DFT results

When NiCoFeO4 (Imma) is calculated with r2SCAN+U, the E_f is -1.37 eV/atom.
When Na3Ge2Br7 (C2/m) is calculated with r2SCAN+rVV10, the E_f is -1.14 eV/atom.
We ran r²SCAN on BaCd(CO3)2 (R-3c) and found that its E_f is -1.95 eV/atom.
When silicon(IV) oxide (R-3) is calculated with r²SCAN, the E_f is -3.01 eV/atom. In experiments on SiO2 (amorphous, glass), the formation enthalpy is -903.49 kJ/mol, or -3.1213 eV/atom.